First-principles data

Compound & Space group & System & Theory & Result \\
\hline
Hg$_{3}$Te$_{8}$Zn$_{5}$ & No. 156 & - & PET-OMat-S (machine-learned potential) & V/N 32 A^3/atom \\
CP$_{4}$Zr$_{4}$ & No. 139 & +1.5% isotropic strain within the (001) plane & DFT (PBEsol) & calculated band gap 0.0 eV \\
PbSe$_{2}$Zn & No. 160 & pressurized to 1.5 GPa & PET-MAD-S 1.6 (machine-learned potential) & V/N 29 A^3/atom \\
B$_{2}$InSb$_{3}$ & No. 42 & - & r2SCAN+rVV10 & DOS near E$_{F}$ (about ±0.2 eV) 0.147 states/eV per atom \\